DFT results

Formula & Symmetry & Functional & Total magnetic moment per atom [μ_B/atom] \\
\hline
CsRbKSnBS5 & P-1 & r2SCAN+rVV10 & 0.00 \\
silicon diselenide (SiSe2) & I-42d & hybrid DFT (HSE06) & 0.00 \\
KNi2AlO6 & P-31m & r2SCAN+U & 0.00 \\
Hf2TeI2 & R3m & rev-vdW-DF2 & 0.00 \\